DFT results

According to PET-MAD-S 1.6 (machine-learned potential), Cs2AuCl (R3m) has a bulk modulus of 12 GPa. At the PET-MAD-S 1.6 (machine-learned potential) level, Cd2Zn3S3Te2 (R3m) shows a bulk modulus of 54 GPa. According to MACE-MPA-0 (machine-learned potential), Tl2SbBi (I-42d) has a bulk modulus of 31 GPa. According to PET-OMat-S (machine-learned potential), Ba2Ag3In (Cm) has a bulk modulus of 29 GPa. According to PBEsol, Ca2Cu2BiAs (P-6m2) has a bulk modulus of 58 GPa. At the PBEsol level, Mg2TaIn (P4/mmm) shows a bulk modulus of 88 GPa. According to HSE06, Hf3MoIr2 (Cmmm) has a bulk modulus of 210 GPa. According to PET-OMat-S (machine-learned potential), MgPd3Ag2 (P-3m1) has a bulk modulus of 116 GPa.